First-principles data

When Zn<sub>2</sub>Pd<sub>2</sub>Ca (No. 139) is calculated with r2SCAN, the ρλ along the worst axis is 21.4 ×10⁻¹⁶ Ω m².
We ran r2SCAN on Ga<sub>2</sub>Pd<sub>2</sub>Y (No. 139) and found that its ρλ along the worst axis is 12.6 ×10⁻¹⁶ Ω m².
When Sc4RuPd2Sn (R-3m) is calculated with r2SCAN, the ρλ along the worst axis is 31.7 ×10⁻¹⁶ Ω m².
When Ga<sub>8</sub>Au<sub>2</sub>Pd<sub>3</sub> (No. 65) is calculated with r2SCAN, the ρλ along the worst axis is 16.5 ×10⁻¹⁶ Ω m².
When Al<sub>3</sub>Ni<sub>2</sub>Y (No. 63) is calculated with r2SCAN, the ρλ along the worst axis is 22.7 ×10⁻¹⁶ Ω m².
When Ni<sub>6</sub>Ca<sub>2</sub>As<sub>5</sub> (No. 139) is calculated with r2SCAN, the ρλ along the worst axis is 22.9 ×10⁻¹⁶ Ω m².
We ran r2SCAN on Ga<sub>4</sub>Pd<sub>8</sub>Y (No. 139) and found that its ρλ along the worst axis is 14.4 ×10⁻¹⁶ Ω m².
When Rh<sub>6</sub>CaSiSb<sub>3</sub> (No. 187) is calculated with r2SCAN, the ρλ along the worst axis is 28.1 ×10⁻¹⁶ Ω m².
When Pd<sub>4</sub>Zr<sub>3</sub>Mg (No. 139) is calculated with r2SCAN, the ρλ along the worst axis is 13.8 ×10⁻¹⁶ Ω m².
When Sc4Co2NiGa (R-3m) is calculated with r2SCAN, the ρλ along the worst axis is 23.9 ×10⁻¹⁶ Ω m² and the transport spin polarization is 63 %.
When Ga<sub>5</sub>Ag<sub>2</sub>Mg (No. 55) is calculated with r2SCAN, the ρλ along the worst axis is 13.8 ×10⁻¹⁶ Ω m².
When ZnPdZr<sub>2</sub> (No. 139) is calculated with r2SCAN, the ρλ along the worst axis is 9.34 ×10⁻¹⁶ Ω m².
When LaBa<sub>2</sub>F<sub>8</sub> (No. 139) is calculated with r2SCAN, the ρλ along the worst axis is 397 ×10⁻¹⁶ Ω m² and the transport spin polarization is -100 %.
When Y<sub>8</sub>Si<sub>3</sub>Te<sub>3</sub>S (No. 166) is calculated with r²SCAN+rVV10, the ρλ along the worst axis is 49.5 ×10⁻¹⁶ Ω m².
When InIrRuSc (No. 47) is calculated with r2SCAN, the ρλ along the worst axis is 13.6 ×10⁻¹⁶ Ω m².
When La<sub>2</sub>SbSe<sub>5</sub> (No. 55) is calculated with r²SCAN+rVV10, the ρλ along the worst axis is 175 ×10⁻¹⁶ Ω m².
When Ni<sub>2</sub>WSi<sub>3</sub> (No. 26) is calculated with r2SCAN, the ρλ along the worst axis is 99.7 ×10⁻¹⁶ Ω m².
When Ir<sub>2</sub>BaB<sub>2</sub> (No. 139) is calculated with r2SCAN, the ρλ along the worst axis is 41.9 ×10⁻¹⁶ Ω m².
When PaEuP<sub>2</sub> (No. 166) is calculated with r2SCAN, the ρλ along the worst axis is 35.3 ×10⁻¹⁶ Ω m².
When AlZn<sub>6</sub>Ag<sub>5</sub> (No. 12) is calculated with r2SCAN, the ρλ along the worst axis is 10.8 ×10⁻¹⁶ Ω m².
When Sn<sub>4</sub>Cu<sub>4</sub>Gd<sub>3</sub> (No. 71) is calculated with r2SCAN, the ρλ along the worst axis is 49.1 ×10⁻¹⁶ Ω m².
We ran r2SCAN on InAu<sub>3</sub>Y (No. 59) and found that its ρλ along the worst axis is 19.1 ×10⁻¹⁶ Ω m².
When MgNb2C (P63/mmc) is calculated with r2SCAN, the ρλ along the worst axis is 35.3 ×10⁻¹⁶ Ω m².
We ran r2SCAN on PtRhCaGe<sub>2</sub> (No. 119) and found that its ρλ along the worst axis is 16.2 ×10⁻¹⁶ Ω m².